Computed values

compound & symmetry & case & method & remark & energy relative to the P4/nmm structure [meV/atom] \\
\hline
tin monosulfide & P4/nmm, No. 129 & initial space group Cmce & r2SCAN+rVV10 & - & -1.09 \\
CoNi & Pm-3m & - & EAM (force field) & - & 335.8 \\
CsCl-type RuSi & Pm-3m & - & RPA@r2SCAN & - & -160.7 \\
ordered InAs$_{0.5}$Sb$_{0.5}$ & P4/nmm, No. 129 & initial space group Pmmn & SevenNet-0 (machine-learned potential) & - & 0.00 \\
zirconium monosulfide & P6$_{3}$mc, No. 186 & - & PET-OMat-S (machine-learned potential) & - & 373.2 \\
NbMoHf & P3m1, No. 156 & - & RPA@r2SCAN & - & 20.36 \\
YCa$_{3}$ & P4/mmm, No. 123 & - & HSE & doubtful: it includes the strain energy of another functional's geometry & 56.75 \\
AlFeGe & Pnma, No. 62 & - & AM05 & doubtful: it includes the strain energy of another functional's geometry & 74.95 \\
SnTe$_{3}$ & P4/nmm, No. 129 & starting from the P21/m structure & HSE & doubtful: it includes the strain energy of another functional's geometry & 0.03 \\
nitinol & R$\bar{3}$m, No. 166 & - & HSE & doubtful: it includes the strain energy of another functional's geometry & 196.0 \\
PdTa & Pm$\bar{3}$m, No. 221 & - & RPA@r2SCAN & - & 371.8 \\
vanadyl phosphate & C2/c, No. 15 & - & LAK & - & 40.46 \\